DFT results

## clean tungsten (110) surface, reaction Hf(NO3)4 → HfN4O12* (with its ring open) at a full inhibitor layer of bis(dimethylamino)dimethylsilane (bound by SiMe2(NMe2)2 → SiC4H12N* + C2H6N*; 1.3 per nm²), simulation cell cross-section 1.48 nm²
optB88-vdW//r2SCAN+rVV10 results
remark: not checked against measurements
transition-state energy (relative to the separated reactants): -2.85 eV

## amorphous SiO2 with 4.1 OH/nm², reaction O-[C4H12NSi]* + MoF6 → O-MoF5* + [C4H12NSi]F at a full inhibitor layer of bis(dimethylamino)dimethylsilane (bound by SiMe2(NMe2)2 + H* → SiC4H12N* + C2H7N; 2.1 per nm²), simulation cell cross-section 1.45 nm²
optB88-vdW//r2SCAN+rVV10 results
remark: not checked against measurements; one patch of a glass that a learned potential made; the slab has a lower form
transition-state energy (relative to the separated reactants): 1.28 eV
activation barrier (from the adsorbed state): 2.10 eV
reaction energy (from the separated reactants to the adsorbed products): -0.05 eV

## amorphous Al2O3 with 7.2 OH per nm², reaction O-H* + MoO2Cl2 → O-MoO2Cl* + HCl at a full inhibitor layer of butylphosphonic acid (bound by BuPO3H2 + OH* → PC4H10O3* + H2O; 5.4 per nm²), 1.11 nm² cell
HSE06-D3(BJ)//r2SCAN+rVV10 results
remark: not checked against measurements; from a constrained structure, not a true saddle; one patch of a glass that a learned potential made; the reference layer relaxed to a lower form; the slab has a lower form
transition-state energy (relative to the separated reactants): 5.19 eV
activation barrier (from the adsorbed state): 5.65 eV

## methyl-terminated OSG (SiCOH) with Me/Si ≈ 0.67 (Si27C18O45H54 cell), reaction Si-CH3 + H2O → Si-OH + CH4 of one molecule with one Si-CH3 bond, attack at the Si of one SiO3C1 unit, 1.83 Å bond picked for low saddle-point energy, leaving C attached to 3 H and 1 Si at 110°, 111° and 113° to this bond
r2SCAN on r2SCAN+rVV10 geometries results
remark: barely checked against measurements; the glass is a bond-switching model; probably about 0.2 eV too low, to judge by coupled cluster on molecules
transition-state energy (relative to the free gas and the empty glass): 1.73 eV
activation barrier (from the molecule's lowest state beside the bond): 1.99 eV

## amorphous Si3N4 with 4.3 NH2 and 4.3 NH per nm², reaction N-H* + Ru(EtCp)2 → N-Ru(EtCp)* + EtCpH (Ru(EtCp)2 = bis(ethylcyclopentadienyl)ruthenium) at a full inhibitor layer of butyltrihydroxysilane (bound by Si(nBu)(OH)3 + NH2* → SiC4H11O3* + NH3; 3.4 per nm²), 1.16 nm² cell
optB88-vdW//r2SCAN+rVV10 results
remark: not checked against measurements; from a constrained structure, not a true saddle; its edge-sharing tetrahedra may be unusually reactive; one patch of a glass that a learned potential made; the slab has a lower form
transition-state energy (relative to the separated reactants): 5.30 eV
activation barrier (from the adsorbed state): 6.55 eV
shift of the transition-state energy by the inhibitor (inhibited less uninhibited surface, each at its best site): 4.01 eV

## organosilicate glass (SiCOH) with 25% of its bridges as Si-CH2-Si (Si32C16O48H32 model), reaction Si-C + NH3 → Si-NH2 + H-C of one molecule with one Si-C bond, one bond chosen for product stability, 1.84 Å long, coordination 3 O + 1 C at the attacked Si and 2 H + 2 Si at the leaving C, angles to the bond at that C 106°, 111°, 117°
r2SCAN+rVV10 results
remark: barely checked against measurements; the glass is a bond-switching model; probably about 0.2 eV too low, to judge by coupled cluster on molecules
transition-state energy (relative to the free gas and the empty glass): 1.90 eV
activation barrier (from the molecule's lowest state beside the bond): 2.35 eV

## amorphous HfO2 with 6.7 OH/nm², reaction O-H* + Hf(NMe2)4 → O-Hf(NMe2)3* + HNMe2 (Hf(NMe2)4 = tetrakis(dimethylamido)hafnium) at a full inhibitor layer of hexamethyldisilazane (bound by SiMe3(NHSiMe3) + H* → SiC3H9* + SiC3H11N; 2.5 per nm²), simulation cell cross-section 1.19 nm²
rev-vdW-DF2//r2SCAN+rVV10 results
remark: not checked against measurements; one patch of a glass that a learned potential made; the top may be a constrained point on the way into the layer
transition-state energy (relative to the separated reactants): 0.90 eV
activation barrier (from the adsorbed state): 1.59 eV
shift of the transition-state energy by the inhibitor (inhibited less uninhibited surface, each at its best site): 2.57 eV

## clean ruthenium (0001) surface, reaction [C2H3O2]* + Ru(EtCp)(NC4H4) → EtCp* + [C2H3O2]Ru(NC4H4)* (Ru(EtCp)(NC4H4) = (ethylcyclopentadienyl)(pyrrolyl)ruthenium) at a full inhibitor layer of acetic acid (bound by AcOH → C2H3O2* + ½ H2; 7.6 per nm²), simulation cell cross-section 1.57 nm²
rev-vdW-DF2//r2SCAN+rVV10 results
remark: not checked against measurements; from a constrained structure, not a true saddle
transition-state energy (relative to the separated reactants): 7.62 eV
activation barrier (from the adsorbed state): 8.08 eV

## bare TiN(100), reaction Mo(PhEt)2 → C16H19Mo* + H* (by C-H scission, on the surface's metal atoms; Mo(PhEt)2 = bis(ethylbenzene)molybdenum) at a full inhibitor layer of pyridine (bound by pyridine → C5H4N* + ½ H2; 4.5 per nm²), 1.78 nm² cell
r2SCAN+rVV10 results
remark: not checked against measurements; a structure isn't fully relaxed; its electronic state is in doubt; other bonds change too; the inhibitors move aside, over an unknown barrier
transition-state energy (relative to the separated reactants): 1.97 eV
shift of the transition-state energy by the inhibitor (inhibited less uninhibited surface, each at its best site): 2.04 eV

## hydroxylated monoclinic ZrO2(-111) with 4.5 bridging OH nm⁻², reaction O-H* + Mo(NtBu)2(NMe2)2 → O-Mo(NtBu)(NHtBu)(NMe2)2* (Mo(NtBu)2(NMe2)2 = bis(tert-butylimido)bis(dimethylamido)molybdenum), simulation cell cross-section 1.33 nm²
HSE06-D3(BJ)//r2SCAN+rVV10 results
remark: r2SCAN+rVV10 missed its lab check on barriers
transition-state energy (relative to the separated reactants): -2.04 eV

## clean copper (111) surface, reaction HfCp(NMe2)3 → Hf(C5H5)(NMe2)2* + NMe2* (HfCp(NMe2)3 = (cyclopentadienyl)tris(dimethylamido)hafnium) at a full inhibitor layer of pyridine (bound by pyridine → C5H4N* + ½ H2; 4.7 per nm²), less one molecule per cell,, simulation cell cross-section 1.48 nm²
optB88-vdW//r2SCAN+rVV10 results
remark: not checked against measurements; from a constrained structure, not a true saddle
transition-state energy (relative to the separated reactants): 1.93 eV
activation barrier (from the adsorbed state): 3.05 eV
shift of the transition-state energy by the inhibitor (inhibited less uninhibited surface, each at its best site): 2.33 eV

## hydrogenated a-SiC containing 42 atom % H (Si40C44H60 supercell), reaction Si-H + H2O → Si-OH + H2 of one molecule with one Si-H bond, one typical 1.48 Å bond, first coordination shell of the target Si: 1 × H at 1.48 Å and 3 × C at 1.85, 1.87, 1.89 Å, leaving H 1-fold coordinated by Si
PBE0-D3(BJ) on r2SCAN+rVV10 geometries results
remark: barely checked against measurements; the glass is a bond-switching model; probably about 0.2 eV too low, to judge by coupled cluster on molecules
transition-state energy (relative to the free gas and the empty glass): 1.95 eV
activation barrier (from the molecule's lowest state beside the bond): 2.25 eV

## amorphous TiO2 with 4.1 OH/nm², reaction O-[C3H9Si]* + Hf(NMe2)4 → O-Hf(NMe2)3* + [C3H9Si]NMe2 (Hf(NMe2)4 = tetrakis(dimethylamido)hafnium) at a full inhibitor layer of (dimethylamino)trimethylsilane (bound by SiMe3(NMe2) + H* → SiC3H9* + C2H7N; 3.4 per nm²), simulation cell cross-section 1.46 nm²
r2SCAN+rVV10 results
remark: not checked against measurements; from a constrained structure, not a true saddle; one patch of a glass that a learned potential made
transition-state energy (relative to the separated reactants): 0.66 eV
activation barrier (from the adsorbed state): 1.30 eV

## clean molybdenum (110) surface, reaction MoCp2H2 → MoH(C5H5)2* + H* (MoCp2H2 = bis(cyclopentadienyl)dihydridomolybdenum) at a full inhibitor layer of acetylacetone (enol) (bound by Hacac → C5H7O2* + ½ H2; 3.3 per nm²), simulation cell cross-section 1.54 nm²
r2SCAN+rVV10 results
remark: not checked against measurements; a structure isn't fully relaxed; the top may be a constrained point on the way into the layer
transition-state energy (relative to the separated reactants): 5.48 eV
shift of the transition-state energy by the inhibitor (inhibited less uninhibited surface, each at its best site): 8.75 eV